one-shot HSE06 on r2SCAN+rVV10 orbitals and geometries run on antipolar Pbca HfO2 (100) slab in vacuum (7 cation layers), hkl relative to a 10.0 Å × 5.2 Å × 5.0 Å cell, unpassivated (remark: not checked against measurements) finished: γ_surf (mean of both faces) = 2.01 J m⁻², ΔE vs. bulk monoclinic (P21/c) = 527.7 meV per cation, bulk energy of the parent phase with respect to monoclinic P21/c bulk = 56.9 meV per cation
r2SCAN+rVV10 run on vacuum-separated Hf0.5Zr0.5O2 (110) slab containing 8 cation planes and constructed from the non-centrosymmetric orthorhombic structure (space group Pca2_1), 5 H2O adsorbed for every 37 Å² of each face, alternately stacked Hf and Zr planes, polar direction parallel to c (remark: this method missed its lab check) finished: γ_surf (mean of both faces, relative to the crystal and free H2O at 0 K) = -0.96 J m⁻², adsorption energy per H2O relative to the bare film (negative if favorable) = -1.341 eV
PBEsol on r2SCAN+rVV10 geometries run on vacuum-separated ZrO2 (011) slab containing 8 cation planes and constructed from the non-centrosymmetric orthorhombic structure (space group Pca2_1), polar axis along c, 1×2 supercell, 1 O²⁻ transferred from the negative to the positive surface per 76 Å² (remark: not checked against measurements) finished: γ_surf (mean of both faces) = 1.46 J m⁻², ΔE vs. bulk monoclinic (P21/c) = 481.7 meV per cation, bulk energy of the parent phase with respect to monoclinic P21/c bulk = 52.3 meV per cation, vacuum level offset ΔE_vac (positive polar face minus negative polar face) = -0.21 eV